{"compound": "Zr₃V₂C₅", "space_group": "R-3m", "system": "neutral vacancy on the C sublattice (v_C) (next to 6 V), 40-atom supercell, referenced to the pure elements", "method": "PET-OMAD-S (machine-learned potential)", "defect formation energy [eV]": 0.11}
{"compound": "Ga2Al3BAs6", "space_group": "Pm", "system": "neutral Ga vacancy (site 1 of 2), 24-atom cell", "method": "HSE06 hybrid DFT", "remark": "doubtful: the cell, or its vacuum, may be too small for this result", "calculated widest gap near the Fermi level [eV]": 1.396}
{"compound": "Ti₄CrCN₄", "space_group": "R3m", "system": "neutral C self-interstitial (Cᵢ), cell size N_atoms = 40", "method": "r2SCAN meta-GGA", "density of states within about 0.4 eV of the Fermi level [states/eV per atom]": 0.335, "spin polarisation near the Fermi level [%]": -6.13, "largest spin moment on one atom [μB]": 2.425}
{"compound": "HfZn₃Al₃", "space_group": "R-3m", "method": "r2SCAN meta-GGA", "elastic constant C33 [GPa]": 154.5, "elastic constant C44 [GPa]": 41.16, "Poisson's ratio (Hill average)": 0.241, "longitudinal speed of sound in a polycrystal [km/s]": 5.184, "transverse speed of sound in a polycrystal [km/s]": 3.028, "elastic Debye temperature [K]": 382.4}
{"compound": "Hf₂MoPd", "space_group": "Fm-3m", "method": "r2SCAN meta-GGA", "lattice constant a [Å]": 6.584, "density [g/cm³]": 13.02, "mean distance to the nearest neighbour [Å]": 2.851, "shortest distance between two atoms [Å]": 2.851}
{"compound": "wurtzite ZnSe", "space_group": "P6₃mc", "method": "GW (G₀W₀@PBEsol)", "calculated widest gap near the Fermi level [eV]": 2.222, "calculated gap between filled and empty levels [eV]": 2.222, "measured": "band gap 2.8 eV (wurtzite)"}
{"compound": "Y₃ScO₆", "space_group": "R-3", "system": "In-on-Sc substitution (In_Sc) (site 1 of 2), 1/4 substitution", "method": "MGGAC", "calculated widest gap near the Fermi level [eV]": 5.211, "calculated gap between filled and empty levels [eV]": 5.211}
{"compound": "PdAu₁₂Ag₃", "space_group": "P4/mmm", "system": "neutral vacancy on the Ag sublattice (V_Ag) (site 1 of 2), cell size N_atoms = 32", "method": "r2SCAN meta-GGA", "density of states within about 0.4 eV of the Fermi level [states/eV per atom]": 0.304}
{"compound": "MgCo₄Ga₃(11-20) slab", "space_group": "R-3m", "system": "thickness t = 4.0 Å", "method": "r2SCAN meta-GGA", "density of states within about 0.2 eV of the Fermi level [states/eV per atom]": 0.623, "spin polarisation near the Fermi level [%]": -32.82, "largest spin moment on one atom [μB]": 1.786}
{"compound": "In₃Sn₃Se₈", "space_group": "R-3m", "system": "neutral antisite Sn on the Se sublattice (Sn_Se) (next to 2 In and 2 Sn), cell size N_atoms = 28", "method": "r2SCAN+D3(BJ)", "density of states within about 0.4 eV of the Fermi level [states/eV per atom]": 0.171}
{"compound": "CsAuH₃", "space_group": "I4/mmm", "method": "HSE06 hybrid DFT", "lattice constant a [Å]": 6.507, "lattice constant c [Å]": 9.214, "density [g/cm³]": 5.668, "mean distance to the nearest neighbour [Å]": 1.977, "shortest distance between two atoms [Å]": 1.636}
{"compound": "MoAl(110) slab", "space_group": "Fd-3m", "system": "thickness t = 8.7 Å", "method": "HSEsol", "work function [eV]": 4.79}
{"compound": "Cd₃Zn₃S₅Se", "space_group": "P1", "method": "mBJ", "calculated widest gap near the Fermi level [eV]": 2.476, "calculated gap between filled and empty levels [eV]": 2.476}
{"compound": "Pt₃Pd₇", "space_group": "P-1", "system": "Ag-on-Pd substitution (Ag_Pd) (site 1 of 4), 1/21 substitution", "method": "rMS-RPBEl", "remark": "doubtful: it includes the strain energy of another functional's geometry", "substitution energy [eV]": 0.13}
{"compound": "Co6GaAl5", "space_group": "Cmmm", "method": "DFT (PBEsol)", "remark": "without LO-TO splitting", "top optical phonon [cm-1]": 407}
{"compound": "FrKAg2Te2", "space_group": "P-3m1", "method": "HISS", "calculated widest gap near the Fermi level [eV]": 1.555, "calculated gap between filled and empty levels [eV]": 1.555}